Formula & System & Functional & Remark & ⁷¹Ga quadrupole coupling constant (C_Q) [MHz] & EFG asymmetry parameter η \\
\hline
amorphous InGaZnO4 & Ga atom (neighbours O at 1.82, 1.84, 1.85 and 1.90 Å; nearest metal Ga at 3.01 Å; 3.55 Å from the defect) at interstitial H (charge +1; as a hydroxyl; nearest metals Ga at 2.4 Å, In at 2.6 Å, Ga at 2.8 Å, Ga at 2.9 Å and Zn at 3.0 Å) & r2SCAN & such values missed their lab check; a learned potential made the glass; includes a lasting rearrangement of the glass & 25.2 & 0.31 \\